DFT results

Crystal	Symmetry	System	Functional	Theoretical Eg^dir [eV]
LaSc3As4Se4	Pm	on the lattice of LaSc3As4Te4	DFT-HSE06	0.687